Simulation summary

LiAlI4 (space group I-4, No. 82) by r2SCAN+rVV10 -> formation energy -1.0 eV per atom
BeGeN2 (space group Pna21, No. 33) by DFT-r2SCAN -> elastic constant (C11) 443 GPa, elastic constant (C12) 114 GPa, elastic constant (C13) 76.5 GPa, elastic constant (C22) 427 GPa, elastic constant (C23) 71.6 GPa, elastic constant (C33) 481 GPa
ordered Mg0.5Zn0.5Se (space group Pmc21, No. 26) by r2SCAN with spin–orbit coupling -> valence split off energy 0.37 eV, valence spin splitting 0.00 meV, conduction spin splitting 0.00 meV
Y4Cu7O16 (space group P-1, No. 2) by DFT-r2SCAN -> shear modulus 63.1 GPa, Young's modulus 166 GPa, Poisson ratio 0.32, density 5.85 g/cm³, hydrostatic bulk modulus 147 GPa, universal anisotropy index 1.0
La2PtIn3 (space group P63/mmc, No. 194) by DFT-r2SCAN -> width of hyperbolic range 0.00 eV, mean interband ε2 from 800 to 2500 nm 38
trigonal SbI3 by r2SCAN+rVV10 -> gap slope with pressure -111 meV/GPa, computed gap slope with log volume 1.43 eV, computed least direct gap slope with log volume 0.82 eV, hydrostatic bulk modulus 12.9 GPa
Ca7HfN6 (space group Ibam, No. 72) by DFT-r2SCAN -> electrons per atom (filled shells, Hf 5d) 2.4, band centre from the valence band top (filled shells, Hf 5d) -1.98 eV, electrons per atom (filled shells, N 2p) 4.7, band centre from the valence band top (filled shells, N 2p) -1.05 eV
La4AuTe2Se (space group P2/m, No. 10) by r2SCAN+rVV10 -> states at the Fermi level 0.83 per eV per atom